mTASK gives AgAs2(001) (P21/c) (7.7-Å-thick slab) a work function φ of 4.8 eV.